Simulation summary

TlAgTiF6 (P3, trigonal) by r²SCAN shifted to the HSE06 gap -> direct absorption onset at α = 1 μm⁻¹ 4.82 eV, computed absorption onset relative to the band gap 0.13 eV, direct absorption onset at α = 10 μm⁻¹ 4.85 eV, direct-transition absorption coefficient α(589 nm) 0.00 per μm, ideal solar cell efficiency for a 0.5 μm thick absorber with direct absorption only 0.0 %